| Crystal | Case | Method | Remark | ΔE_diss(0 K) [eV] |
|---|---|---|---|---|
| gas-phase dissociation AlH2(nBu)⁺ → AlH(nBu)⁺ + H | - | ωB97M-V//ωB97X-D3(BJ) | not checked against measurements | 0.92 |
| gas-phase dissociation AlCl(NEt2)⁺ → AlCl⁺ + NEt2 | - | ωB97M-V//ωB97X-D3(BJ) | not checked against measurements | 4.63 |
| gas-phase dissociation RhCp(cod)⁻ → Rh(cod)⁻ + Cp | cod: 1,5-cyclooctadiene | ωB97M-V//ωB97X-D3(BJ) | not checked against measurements; a ground state's spin is unsure; the ion is at best metastable | 3.65 |
| removal of one neutral hydrogen atom from PH(NH2)⁺ in vacuum to leave P(NH2)⁺ | - | ωB97M-V//ωB97X-D3(BJ) | not checked against measurements | 3.35 |